DFT results

At the r2SCAN level, W2PdPt8 (C2/m) shows a ρλ along the worst axis of 19.3 ×10⁻¹⁶ Ω m².

At the r2SCAN level, Ca₂Pd₃Ag (R3̄m, #166) shows a K0 of 94 GPa.

According to r2SCAN, Sn₃(P₂O₇)₂ (P2₁/c, #14) has a hole mass mh at 6 degrees from [101̄] of 5.1 m_e, a hole effective mass along b of 7.0 m_e and a hole mass mh at 4 degrees from [101] of 13 m_e.

According to r2SCAN, ScIrAu2 (P4/mmm) has a V/N of 16.6 Å³/atom.